Calculated properties

At the r2SCAN shifted to the HSE06 gap level, CaPtO3 [Pnma] shows a refractive index at long wavelengths of 2.78, an electronic permittivity of 7.72, a refractive index at 589 nm of 3.14, a birefringence at long wavelengths of 0.138, a birefringence at 589 nm of 0.225 and an onset of direct absorption at 1 per μm of 2.37 eV.

At the r2SCAN+rVV10 level, Y8Bi3Te4Se [R-3m, No. 166] shows an interband ε2 (3 eV) of 8.5 and an interband ε2 (5 eV) of 8.8.

At the r2SCAN+rVV10 level, barium lanthanum indium sulfide (BaLaInS4) [P21/m, No. 11] shows a field gradient Vzz (Ba) of -7.33 ×10²¹ V/m², a field gradient's asymmetry (Ba) of 0.28, a quadrupole coupling size (Ba) of 41.8 MHz, a highest NQR line (Ba) of 21.2 MHz, a field gradient Vzz (La) of -11.4 ×10²¹ V/m² and a field gradient's asymmetry (La) of 0.97.

At the r²SCAN level, SrSnS2F [P4/nmm, No. 129] shows an electrons per atom (filled shells, F 2p) of 5.8 and a band centre from the Fermi level (filled shells, F 2p) of -4.68 eV.

At the r²SCAN level, SrRuIrGe2 [I-4m2] shows an interband ε2 (0.5 eV) of 19, an interband ε2 (0.75 eV) of 10, an interband ε2 (1 eV) of 12, an interband ε2 (1.25 eV) of 16, an interband ε2 (1.5 eV) of 17 and an interband ε2 (2 eV) of 15.

According to r2SCAN+U, copper niobium oxide (CuNb2O6) [P-1, No. 2] has a field gradient Vzz (Cu) of -14.3 ×10²¹ V/m², a field gradient's asymmetry (Cu) of 0.10, a quadrupole coupling size (Cu) of 75.9 MHz, a highest NQR line (Cu) of 38.0 MHz, a field gradient Vzz (Nb) of 8.44 ×10²¹ V/m² and a field gradient's asymmetry (Nb) of 0.81.

According to r²SCAN, MnFeIrAl [F-43m] has a volume of 13.2 Å³/atom.

At the r²SCAN level, NiGeP3 [Cc, No. 9] shows a nearest neighbours (P–P) of 2.21 Å, a nearest neighbours (Ni–P) of 2.23 Å and a nearest neighbours (Ni–Ge) of 2.38 Å.